Calculated properties

ωB97M-V//ωB97X-D3(BJ) gives the gas-phase dissociation BMe2Br⁻ → BMe2⁻ + Br (remark: not checked against measurements; the ion is at best metastable) a D(0 K) of 4.20 eV.